chlorine-covered silicon (110), band of the antisymmetric Si-Cl stretch of Cl bonded to Si (2 modes per cell) at the reacting site after the step SiCl2(g) + Cl* → SiCl3* (at a surface Si atom), lateral cell size 1.3 nm² by rev-vdW-DF2 (remark: the product may have lower forms) => intensity-weighted average harmonic wavenumber 549 cm⁻¹
amorphous SiO2 with a surface OH density of 4.1 nm⁻², gain peak (mostly the O-H stretch of weakly hydrogen-bonded OH bonded to Si; the lower in wavenumber of 2 such) in the infrared difference spectrum (after less before, reacting groups only, field normal to the surface, 20 cm-1 line width) of the step O-H* + HfCl4 → O-HfCl3* + HCl, lateral cell size 1.5 nm² by r²SCAN+rVV10 (remark: such values missed their lab check in r2SCAN+rVV10; one small patch, and a learned potential made the glass; the product may have lower forms) => ν̃_harm 3721 cm⁻¹